First-principles data

Compound, Symmetry, System, Functional, Remark, Result
"antipolar orthorhombic Hf0.5Zr0.5O2 (Pbca) with 12.5 cat.% Y, 6.25 cat.% Ti and charge-compensating oxygen vacancies (3.12% of O sites)", -, "zero stress, one Hf13Zr13Y4Ti2O62 special quasirandom structure (SQS)", r2SCAN+rVV10, -, "effective CN of Ti 5.2; d_mean(Ti), bond length 1.939 Å; effective CN of O 3.3; d_mean(O), bond length 2.125 Å"
C54-TiSi2, -, a < b < c, RPBE, not checked against measurements, ballistic conductance per unit area across the (001) plane 0.527 ×10¹⁵ S/m²; ballistic conductance per unit area across the (100) plane 0.661 ×10¹⁵ S/m²; ballistic conductance per unit area across the (010) plane 0.582 ×10¹⁵ S/m²; ballistic conductance per unit area across the (110) plane 0.645 ×10¹⁵ S/m²; ballistic conductance per unit area across the (101) plane 0.634 ×10¹⁵ S/m²; ballistic conductance per unit area across the (011) plane 0.601 ×10¹⁵ S/m²
the gas-phase dissociative ionization e⁻ + Mo(CO)(PF3) → Mo(PF3) + CO⁺ + 2 e⁻, -, -, PBE0-D3(BJ)//ωB97X-D3(BJ), not checked against measurements; a ground state's spin is unsure, minimum energy thermochemically required for the reaction at 0 K 15.93 eV
Si, -, "complex of a Sn substitutional and interstitial H (Sn_{Si}–H_{i}), net spin moment: 1 μB for charge 0, 0 μB for charge -1", DD-r2SCAN, "one charge is never the lowest (negative U); such barriers missed their lab check, and real ones can be far lower", "classical activation energy for electron capture at charge 0, from the CC diagram 0.61 eV; Marcus barrier for electron capture in charge state 0 0.52 eV; Marcus-theory energy barrier to hole capture, initial charge -1 0.57 eV"
perovskite SrTiO3, -, "(111) film at +2% biaxial strain, space group P1, pseudocubic axes a ≤ b ≤ c", LDA, "the same calculation in r2SCAN+rVV10 missed its lab check; functionals give different space groups; the cell is polar, so this may be a frozen ferroelectric's response; r2SCAN+rVV10 missed a lab check of how strain shifts anatase's soft mode; omits the quantum motion that keeps real SrTiO3 non-polar", soft-mode frequency (E ∥ a) 52 1/cm; b-axis soft-mode frequency 40 1/cm; polar soft-mode frequency ωSM along c 40 1/cm; soft-mode share of the a-axis lattice permittivity 0.29; soft-mode fraction of the ionic dielectric constant along b 0.61; soft-mode share of the c-axis lattice permittivity 0.51
reaction SiH3SiHSiH3* → SiH3SiH* + SiH3* on Si-terminated PtSi(011) (axes b < a < c), -, -, harmonic transition-state theory on RPBE//rev-vdW-DF2, an earlier saddle may be higher, "200 °C forward rate constant, log10(k/s⁻¹) 1.8; 300 °C forward rate constant, log10(k/s⁻¹) 3.6; 400 °C forward rate constant, log10(k/s⁻¹) 4.9; log10 of the site-normalized backward rate constant in s⁻¹ at unit coverages, 300 °C 1.7"
"non-polar orthorhombic (Pbcn) HfO2 with Al on 12.5% of the cation sites and compensating vacancies on 3.12% of the O sites, with the dopants clustered on neighbouring sites", -, "stress-free, Hf28Al4O62 cell", r2SCAN+rVV10, not checked against measurements, minimum pseudocubic lattice parameter 4.880 Å; intermediate pseudo-cubic cell parameter 5.135 Å; pseudocubic long-axis length 5.608 Å
"Mo(110), with half a layer of O in threefold hollows (2×1)", -, "surface Mo atom (bonded to O and 10 Mo, and to O and C of the adsorbate; 1.1 Å below the adsorbate-free surface's top heavy atom) beside intact adsorbed butanal, coverage 0.89 per nm²", PBEsol ΔSCF on r2SCAN+rVV10 geometries, "its lab check passed, but had no case like this", "binding energy of the Mo 3d5/2 photoemission line (zero at the Fermi level, calibrated using one measured line) 228.28 eV; Mo 3d5/2 CLS relative to the substrate component 0.38 eV"
bare W(110), -, "(tert-butylimido)tris(dimethylamido)tantalum adsorbed on a full inhibitor layer of butanethiol (bound by BuSH → C4H9* + S* + ½ H2; 2.7 per nm²), 1.48 nm² cell", rev-vdW-DF2//r2SCAN+rVV10, not checked against measurements, "molecular E_ads, negative for exothermic adsorption -0.82 eV"
gas-phase dissociative ionization e⁻ + Rh(allyl)(CO)2 → Rh(CO)2 + allyl⁺ + 2 e⁻, -, -, ωB97M-V//ωB97X-D3(BJ), not checked against measurements, minimum energy thermochemically required for the reaction at 0 K 11.26 eV
gas-phase dissociation InH3(SMe2) → InH3 + Me2S, -, -, ωB97M-V//ωB97X-D3(BJ), not checked against measurements, BDE(0 K) 0.64 eV
"InGaZnO4 (amorphous, low density, 5.24 g/cm³)", -, "O atom (bonded to 3 In and 1 Ga; 2.54 Å from the defect) at an O vacancy (charge 0; the missing O was bonded to 1 In, 1 Ga and 1 Zn; nearest metals Ga at 1.5 Å, Zn at 1.7 Å, In at 2.3 Å, Zn at 3.0 Å and Zn at 3.2 Å)", r2SCAN, such values missed their lab check; a learned potential made the glass; the structure isn't a minimum in HSE06, ¹⁷O quadrupolar coupling constant C_Q -3.76 MHz; quadrupolar asymmetry parameter ηQ 0.70
"In-Ga-Zn oxide (amorphous, 1:4:1 metal atomic ratio)", -, "O atom (neighbours Ga at 1.84 Å (which has 4 O), Ga at 1.89 Å (3 O), In at 2.13 Å (6 O); 3.03 Å from the defect) at an O vacancy (charge +1; the missing O was bonded to 1 In and 2 Ga; nearest metals Ga at 1.8 Å, Ga at 2.0 Å, In at 3.1 Å, Ga at 3.2 Å and Zn at 3.3 Å)", LAK on r2SCAN geometries, not checked against measurements; a learned potential made the glass; this form is never the stable one in HSE06, contact hyperfine parameter for O-17 -67.7 MHz; smallest-magnitude principal value of the ¹⁷O hyperfine tensor -55.5 MHz; principal ¹⁷O HFCC (middle in magnitude) -55.7 MHz; ¹⁷O hyperfine coupling Azz (largest-magnitude principal value) -92.1 MHz
gas-phase dissociative electron attachment e⁻ + Al(OiPr)2 → Al(OiPr) + OiPr⁻, -, -, PBE0-D3(BJ)//ωB97X-D3(BJ), not checked against measurements, minimum energy thermochemically required for the reaction at 0 K 1.10 eV
"wurtzite AlN alloyed with Ca and Zr at 8.33% and 8.33% of the cation sites, respectively", -, "(0001) film, in-plane biaxial strain 0%, a single quasi-random Al40Ca4Zr4N48 configuration", r2SCAN+rVV10, -, average Z*_Born(N) for directions perpendicular to c -2.65 e; mean Z*33 of N (3 ∥ c) -2.81 e
"In-Ga-Zn oxide (amorphous, 4:1:1 metal atomic ratio)", -, "O atom (neighbours Ga at 1.90 Å (which has 4 O), In at 2.15 Å (5 O), In at 2.26 Å (5 O), In at 2.30 Å (6 O); 3.95 Å from the defect) at an O vacancy holding one H (charge +1; as H on metal; the missing O was bonded to 2 In, 1 Ga and 1 Zn; nearest metals In at 2.1 Å, Ga at 2.1 Å, In at 2.2 Å, Zn at 2.4 Å and Zn at 3.4 Å)", r2SCAN, such values missed their lab check; a learned potential made the glass, ¹⁷O quadrupolar coupling constant C_Q -2.85 MHz; quadrupolar asymmetry parameter ηQ 0.76
gas-phase reaction H2O2 → H2 + O2, -, -, rev-vdW-DF2//PBE0-D3(BJ), not checked against measurements, enthalpy change for the reaction at 298 K 107.8 kJ/mol
the gas-phase protolysis TiBr4 + HN(CH3)2 → Ti(N(CH3)2)Br3 + HBr, -, -, PBE0-D3(BJ)//ωB97X-D3(BJ), the same calculation in ωB97M-V missed its lab check on transition metals' reaction enthalpies, molar reaction enthalpy ΔrH at T = 298 K 28.7 kJ/mol
gaseous Sr(O2CH)⁻, -, "singlet, anion of: (formato)strontium", ωB97X-D3(BJ), -, zero-point vibrational energy 0.608 eV; ω_min (harmonic) 161 1/cm; highest harmonic frequency ω_max 2926 1/cm
h-BN, P63/mmc, "interstitial H, at the measured lattice, charge 0, spin 1/2, about C3v symmetry, nucleus: N with 3 B at 1.45 Å, 2.0 Å from the atom with the most spin", r2SCAN on HSE06 geometries, this charge is never the stable one; in a test radical the isotropic part was over 25% off the all-electron value, isotropic hyperfine parameter A_iso of ¹⁴N 16.9 MHz; dipolar hyperfine coupling T of ¹⁴N (A∥ = A_iso + 2T) 4.96 MHz
clean Au(111), -, "ordered monolayer of the thiol C11H25NS (R-SH → RS* + ½ H2, R = 11-aminoundecyl), areal density 4.58 nm⁻², 1-molecule supercell", optB88-vdW on rev-vdW-DF2 geometries, not checked against measurements; noisy by about 0.05 eV; without the herringbone reconstruction, bare-surface work function Φ0 5.46 eV
pristine TiN(100) against an amorphous SiO2 surface carrying 4.1 OH groups per nm², -, "initial uptake of bis(tert-butylimido)bis(dimethylamido)molybdenum after the inhibitor trimethoxy(propyl)silane (100 Pa; a full layer wherever it stays), p_precursor = 10 Pa", transition-state theory on rev-vdW-DF2//r2SCAN+rVV10 (no better than guessing on published processes), "this method missed its lab check on sticking probabilities; first steps on ideal surfaces, not a film's selectivity; one patch of a glass that a learned potential made; the slab has a lower form; this approach missed its lab check on selectivity; uptake on SiO2 may be too high; uptake on TiN(100) may be too high", decimal log of the ratio of uptake rates on TiN(100) and on SiO2 at 150 °C 0.0; decimal log of the ratio of uptake rates on TiN(100) and on SiO2 at 250 °C 0.0; decimal log of the ratio of uptake rates on TiN(100) and on SiO2 at 350 °C 0.0
P21/c-phase Hf0.5Zr0.5O2 with an uncompensated oxygen-vacancy concentration of 6.25% of oxygen sites, -, "zero stress, one Hf16Zr16O60 special quasirandom structure (SQS)", r2SCAN, not checked against measurements, calculated band gap Eg (counting any defect levels) 0.94 eV
eta2-AlCu, -, "(100)-oriented single crystal, current in the (100) plane at 90° to [010], completely diffuse boundary scattering at the surfaces", r2SCAN + a Boltzmann size-effect model, not checked against measurements; its bulk resistivity comes from a calculation that missed its lab check, electrical resistivity at T = 295 K for a square cross-section interconnect line with 5 nm width 24.3 uOhm cm; electrical resistivity at T = 295 K for a square cross-section interconnect line with 10 nm width 14.4 uOhm cm; electrical resistivity at T = 295 K for a square cross-section interconnect line with 20 nm width 9.40 uOhm cm
Ir(111)-(2×2) with 0.25 ML of O in fcc sites, -, "C atom (bonded to H, 2 C and Hf; one of 5 alike) of intact adsorbed HfCp(NMe2)3, θ = 0.98 nm⁻²", r2SCAN on r2SCAN+rVV10 geometries, -, "C Bader charge (ground state) -0.20 e; Q_Bader of C (final state, incl. core-hole charge) -1.29 e; screening electrons gained by the adsorbate with the core hole (Bader count, which overstates charge transfer) 0.61; max–min spread in initial-state C 1s chemical shifts among like atoms 0.17 eV"
tetragonal (P42/nmc) ZrO2 with N on 3.12% of the anion sites and compensating vacancies on 1.56% of the O sites, -, "clamped to the polar phase's (111) plane at -2% biaxial strain, in its own lowest orientation, Zr32O61N2 cell", r2SCAN, "not checked against measurements; the tetragonal cell is distorted, and is tetragonal only on average", calculated band gap Eg (counting any defect levels) 4.04 eV
nitrogen incorporated in place of oxygen in an amorphous In-Ga-O network (In-to-Ga ratio of 1 to 2), -, "O site, defect-free cell: d(O–Ga) = 1.85, 2.21 Å, d(O–In) = 2.12, 2.19 Å", HSE06, "a learned potential made the glass; not checked against measurements, and a related check on crystals missed; a single hole may be bound too weakly; one site in one model; a lower form of another sort isn't counted", correlation energy U -2.85 eV
unsupported (101) nanosheet comprising 8 cationic layers of orthorhombic Pca21-Hf0.5Zr0.5O2, -, "polar axis c, Hf and Zr in alternate planes, in-plane lattice relaxed, with areas as cut, with 1 × (OH⁻ added on the positive face and H⁺ added on the negative face) per 37 Å² cell", r2SCAN+rVV10, not checked against measurements, "cation interlayer distance d_7,8, counted from the positive polar face 1.651 Å"
TiN, Fm-3m, interstitial Zn (Zn_{i}), PBEsol on r2SCAN geometries, not checked against measurements, solution energy of Zn relative to bulk Zn 9.19 eV
adsorbed SiI3N(CH3)2 on Si-terminated TaSi2(10-12), -, -, RPBE//rev-vdW-DF2, the same calculation in rev-vdW-DF2 missed its lab check, "adsorption energy E_ads (negative = bound) 0.54 eV; formation energy relative to CH4(g), NH3(g), SiH4(g), HI(g) and H2(g) 0.76 eV"
GaN, -, "complex of As on the N site and a missing N atom (AsN–VN), most stable geometry for each charge state", HSE06, not checked against measurements, "(0/-1) charge transition level above the VBM at -1.5% hydrostatic volume change 2.848 eV; (0/-1) charge transition level above the VBM at +1.5% hydrostatic volume change 2.819 eV; defect level E(0/-1) − Ev, (001) biaxial strain of -2% 2.740 eV; defect level E(0/-1) − Ev, (001) biaxial strain of +2% 2.783 eV; ε(0/-1) − E_VBM for the lowest-energy orientation under [100] uniaxial stress at -1% strain 2.733 eV; ε(0/-1) − E_VBM for the lowest-energy orientation under [100] uniaxial stress at +1% strain 2.788 eV"
CoCl2(10-14), -, "reaction Co* + 2 Cl* + HCOOH(g) → Co vacancy + CoCl(HCOO)(g) + HCl(g) at a top Co atom (originally bonded to 5 Cl), 1.49 nm² surface cell", r2SCAN+rVV10, this method missed its lab check on which materials etch, net reaction energy per atom removed 3.06 eV